- triiron tetraoxide (Fe3O4) (Cmcm): r2SCAN formation energy -1.53 eV/atom [observed: Fe3O4 (magnetite, Fd-3m): formation enthalpy = -1.6559 eV/atom (298.15 K)]
- K2V2HCl5 (Amm2): r2SCAN+U+rVV10 formation energy -1.61 eV/atom